LAK on r2SCAN geometries run on amorphous In-Ga-Zn oxide (In:Ga:Zn = 10:1:1), O atom (bonded to 3 In; 3.90 Å from the defect) at an O vacancy holding one H (charge +1; as H on metal; the missing O was bonded to 3 In; nearest metals In at 2.0 Å, In at 2.3 Å, In at 2.4 Å, In at 3.1 Å and In at 3.6 Å) (remark: such values missed their lab check; a learned potential made the glass) finished: ¹⁷O quadrupole coupling constant (C_Q) = 4.91 MHz
DFT-PBEsol run on isolated Cu_ad on Ir(111) (biaxial tension, ε = 3%) (remark: not checked against measurements) finished: lowest hopping diffusion barrier = 0.168 eV
r2SCAN+rVV10 run on unsupported (011) nanosheet comprising 8 cationic layers of orthorhombic Pca21-Hf0.5Zr0.5O2, polar axis c, Hf and Zr in alternate planes, at -3% biaxial strain, with 1 × (OH⁻ added on the positive face and H⁺ added on the negative face) per 35 Å² cell (remark: not checked against measurements) finished: layer-resolved ECoN, cation layer 7 from the positive (P+) polar surface = 7.3, layer-resolved ECoN, cation layer 8 from the positive (P+) polar surface = 5.7
transition-state theory on rev-vdW-DF2//r2SCAN+rVV10 run on model SiOCH: methylated a-SiO2, 2.8 Si-CH3 nm⁻², 1.4 OH nm⁻², reaction [C4H10O3P]* + Ru(tmm)(CO)3 → [C4H10O3P]Ru(tmm)(CO)2* + CO (Ru(tmm)(CO)3 = tricarbonyl(trimethylenemethane)ruthenium) at a full inhibitor layer of butylphosphonic acid (bound by BuPO3H2 + OH* → PC4H10O3* + H2O; 0.7 per nm²), 1.45 nm² cell, gas at 10 Pa (remark: not checked against measurements; an unconfirmed saddle; one patch of a glass that a learned potential made; the slab may have a lower form; with estimated vibrations) finished: log10 of the site-normalised net rate (s⁻¹) at 150 °C, parallel reactions not considered = -17.0, log10 of the site-normalised net rate (s⁻¹) at 250 °C, parallel reactions not considered = -13.9, log10 of the site-normalised net rate (s⁻¹) at 350 °C, parallel reactions not considered = -11.7
transition-state theory on r2SCAN+rVV10 run on H/Si(100)-(2×1) at one H per dimer atom, reaction Si-H* + TiI4 → Si-I* + TiHI3, 1.18 nm² cell, gas at 10 Pa (remark: this method missed its lab check on sticking probabilities) finished: Arrhenius activation energy E_a with the adsorbed state as initial state, T = 250 °C = 1.02 eV, log10(ν / s⁻¹) of the reaction out of the adsorbed state at 250 °C = 12.2, log10(k/s⁻¹) from the adsorbed state at 250 °C = 2.4, log10 of the backward rate constant (s⁻¹) at 250 °C = 8.9, log10 of the reaction probability at 250 °C = -11.7
PBEsol ΔSCF on r2SCAN+rVV10 geometries run on clean NiAl(110), surface Al atom (bonded to 6 Ni and 4 Al, and to F of the adsorbate; 0.1 Å above the adsorbate-free surface's top heavy atom; one of 2 alike) beside reacted XeF2 (split into Xe (with no bond to the surface) and 2 × F (on Al)), coverage 1.08 per nm² (remark: its lab check passed, but had no case like this; other products may be lower) finished: ΔE_B(Al 2p3/2) relative to the substrate line = 0.49 eV
r2SCAN+rVV10 run on freestanding ZrO2 membrane with (100) faces and 6 cation layers, derived from the monoclinic P21/c polymorph, 1×2 cell, bare (remark: not checked against measurements; the k-mesh can miss a band edge) finished: E_vac − E_VBM averaged over both surfaces = 7.53 eV, electron affinity averaged over both surfaces = 3.59 eV, calculated energy gap (counting any surface states) = 3.93 eV
DFT (r2SCAN) run on Sc-substituted wurtzite AlN (27.1% cation-site substitution), stress-free, one quasi-random Al35Sc13N48 cell, uniform polarization reversal through the layered hexagonal structure (remark: the same calculation in r2SCAN+rVV10 missed its lab check; real films switch at far lower fields) finished: forward intrinsic coercive field (maximum-slope estimate from the switching path) = 17.3 MV/cm, intrinsic coercive field for backward switching, from the steepest slope of the energy path = 16.8 MV/cm